Computed values

Compound	Case	Functional	Remark	Result
Re_6 cluster on monolayer MoSe2	lowest-energy structure found, unreacted with the surface	HSE06+D3(BJ)//r2SCAN+rVV10	the same calculation in r2SCAN+rVV10 missed its lab check	E_b = (E_slab + n E_atom − E_cluster/slab)/n 4.29 eV
Co_2 cluster on the clean IrO2(110) surface	lowest-energy structure found, unreacted with the surface	r2SCAN+rVV10	this method missed its lab check; the thin slab distorts	E_b = (E_slab + n E_atom − E_cluster/slab)/n 4.33 eV
cluster of 2 Sb atoms on adsorbate-free Ge(100) in the p(2×2) buckled-dimer reconstruction	lowest-energy structure found, unreacted with the surface	DFT (PBEsol)	the same calculation in r2SCAN+rVV10 missed its lab check	E_b = (E_slab + n E_atom − E_cluster/slab)/n 3.47 eV
Nb4 cluster adsorbed on clean alpha-Al2O3(0001)	lowest-energy structure found, unreacted with the surface	rev-vdW-DF2	the same calculation in r2SCAN+rVV10 missed its lab check; the program warned about an electronic state; the flat form isn't level	E_b = (E_slab + n E_atom − E_cluster/slab)/n 5.23 eV
Sn_4 cluster on monolayer WS2	lowest-energy structure found, unreacted with the surface	DFT (PBEsol)	the same calculation in r2SCAN+rVV10 missed its lab check; the program warned about an electronic state; the flat form isn't level	E_b = (E_slab + n E_atom − E_cluster/slab)/n 2.63 eV
a 6-atom Mo cluster on bare monoclinic ZrO2(-111)	lowest form found, unreacted with the surface	HSE06+D3(BJ)//r2SCAN+rVV10	the same calculation in r2SCAN+rVV10 missed its lab check	E_b = (E_slab + n E_atom − E_cluster/slab)/n 3.59 eV; energy required to break up into separate 4- and 2-atom clusters on the surface 2.65 eV
a 4-atom Ru cluster on monolayer MoTe2	lowest form found, unreacted with the surface	HSE06+D3(BJ)//r2SCAN+rVV10	the same calculation in r2SCAN+rVV10 missed its lab check; rests on an intact structure that is metastable against reacting with the surface; the flat form isn't level	E_b = (E_slab + n E_atom − E_cluster/slab)/n 3.46 eV; energy required to break up into separate 2- and 2-atom clusters on the surface 2.65 eV
Mn_2/ZnO(10-10) (wurtzite, bare surface)	lowest-energy structure found, unreacted with the surface	r2SCAN+rVV10	this method missed its lab check	E_b = (E_slab + n E_atom − E_cluster/slab)/n 2.64 eV
supported Nb_3 cluster on θ-TaN(0001) terminated by a complete NH layer at the next N positions	lowest-energy structure found, unreacted with the surface	DFT (PBEsol)	the same calculation in r2SCAN+rVV10 missed its lab check; rests on an intact structure that is metastable against reacting with the surface; the program warned about an electronic state; an idealized termination	E_b = (E_slab + n E_atom − E_cluster/slab)/n 5.48 eV
a 4-atom Nb cluster on Si(111), with one CH3 on each top Si atom	lowest form found, unreacted with the surface	HSE06+D3(BJ)//r2SCAN+rVV10	the same calculation in r2SCAN+rVV10 missed its lab check; rests on an intact structure that is metastable against reacting with the surface	E_b = (E_slab + n E_atom − E_cluster/slab)/n 3.13 eV; energy required to break up into separate 2- and 2-atom clusters on the surface 4.14 eV
a 2-atom Pd cluster on a free monolayer of MoS2, with one top S in 16 missing	lowest form found, unreacted with the surface	r2SCAN+rVV10	this method missed its lab check; the flat form isn't level	E_b = (E_slab + n E_atom − E_cluster/slab)/n 3.63 eV
a 2-atom Sb cluster on α-cristobalite SiO2(101) with 2.4 OSiMe3 and 2.4 OH per nm²	lowest form found, unreacted with the surface	rev-vdW-DF2	the same calculation in r2SCAN+rVV10 missed its lab check; may include a change of the surface itself; an atom lies within the surface	E_b = (E_slab + n E_atom − E_cluster/slab)/n 1.80 eV